Simulation summary

ZnO (space group F-43m), +2.25% shear strain between [110] and [001]
functional: DFT-PBEsol
strong-absorption onset (α = 10 μm⁻¹): 2.224 eV
589 nm reflectivity: 14.45 %
real part of the complex refractive index at 589 nm: 2.106
extinction coefficient at 589 nm: 0.447
real part of the complex refractive index at 193 nm: 2.053
extinction coefficient at 193 nm: 0.612
experiment: unstrained ZnO (P63mc): refractive index 2.02

magnesium orthosilicate (Mg₂SiO₄) (space group P-3m1)
functional: DFT-PBEsol
strong-absorption onset (α = 10 μm⁻¹): 5.909 eV
589 nm reflectivity: 7.277 %
real part of the complex refractive index at 589 nm: 1.739
extinction coefficient at 589 nm: 0.000
real part of the complex refractive index at 193 nm: 2.002
extinction coefficient at 193 nm: 0.196
experiment: Mg2SiO4 (forsterite): refractive index 1.67 (at 589 nm, single value for birefringent crystal)

BaCaAl4O8 (space group Pm), -2.25% biaxial strain in the (100) plane
functional: DFT-PBEsol
strong-absorption onset (α = 10 μm⁻¹): 5.482 eV
589 nm reflectivity: 10.00 %
real part of the complex refractive index at 589 nm: 1.925
extinction coefficient at 589 nm: 0.000
real part of the complex refractive index at 193 nm: 2.267
extinction coefficient at 193 nm: 0.345

In₂GaAlN₄ (space group Amm2)
functional: DFT-HSE06
strong-absorption onset (α = 10 μm⁻¹): 3.568 eV
589 nm reflectivity: 18.57 %
real part of the complex refractive index at 589 nm: 2.509
extinction coefficient at 589 nm: 0.106
real part of the complex refractive index at 193 nm: 2.667
extinction coefficient at 193 nm: 0.802

In₆PAs₅ (space group R3)
functional: DFT-HSE06
strong-absorption onset (α = 10 μm⁻¹): 2.404 eV
589 nm reflectivity: 30.17 %
real part of the complex refractive index at 589 nm: 3.411
extinction coefficient at 589 nm: 0.287
real part of the complex refractive index at 193 nm: 1.509
extinction coefficient at 193 nm: 2.592

BeCu₂GeS₄ (space group I-4), -1% biaxial strain in the (001) plane
functional: DFT-r2SCAN
strong-absorption onset (α = 10 μm⁻¹): 2.019 eV
589 nm reflectivity: 33.72 %
real part of the complex refractive index at 589 nm: 3.594
extinction coefficient at 589 nm: 0.766
real part of the complex refractive index at 193 nm: 2.302
extinction coefficient at 193 nm: 1.334

Al3BNP3 (space group Cm), +1% biaxial strain in the (010) plane
functional: DFT-HSE06
strong-absorption onset (α = 10 μm⁻¹): 3.119 eV
589 nm reflectivity: 26.44 %
real part of the complex refractive index at 589 nm: 3.116
extinction coefficient at 589 nm: 0.064
real part of the complex refractive index at 193 nm: 2.519
extinction coefficient at 193 nm: 2.729

Cs₂TlRhF₆ (space group Fm-3m)
functional: DFT-HSE06
strong-absorption onset (α = 10 μm⁻¹): 5.002 eV
589 nm reflectivity: 6.438 %
real part of the complex refractive index at 589 nm: 1.680
extinction coefficient at 589 nm: 0.000
real part of the complex refractive index at 193 nm: 1.456
extinction coefficient at 193 nm: 0.169

potassium cyanide (KCN) (space group Cc), at 1.5 GPa
functional: DFT-HSE06
strong-absorption onset (α = 10 μm⁻¹): 7.577 eV
589 nm reflectivity: 4.444 %
real part of the complex refractive index at 589 nm: 1.534
extinction coefficient at 589 nm: 0.000
real part of the complex refractive index at 193 nm: 1.736
extinction coefficient at 193 nm: 0.000
experiment: KCN (Fm-3m) at ambient pressure: refractive index 1.41 (single crystal, at 589 nm, 298 K)

LiCuBi2O2S2 (space group P-4m2)
functional: GW (G₀W₀@r2SCAN)
strong-absorption onset (α = 10 μm⁻¹): 2.673 eV
589 nm reflectivity: 28.21 %
real part of the complex refractive index at 589 nm: 3.252
extinction coefficient at 589 nm: 0.199
real part of the complex refractive index at 193 nm: 2.481
extinction coefficient at 193 nm: 2.069

Cd2Mg2Se3Te (space group P3m1)
functional: PBE0
strong-absorption onset (α = 10 μm⁻¹): 3.892 eV
589 nm reflectivity: 16.65 %
real part of the complex refractive index at 589 nm: 2.378
extinction coefficient at 589 nm: 0.022
real part of the complex refractive index at 193 nm: 2.588
extinction coefficient at 193 nm: 1.527

TiAlO₃ (space group Pnma), +4.5% biaxial strain in the (001) plane, other dimensions held
functional: DFT-r2SCAN
strong-absorption onset (α = 10 μm⁻¹): 0.887 eV
589 nm reflectivity: 12.10 %
real part of the complex refractive index at 589 nm: 2.060
extinction coefficient at 589 nm: 0.102
real part of the complex refractive index at 193 nm: 2.701
extinction coefficient at 193 nm: 1.172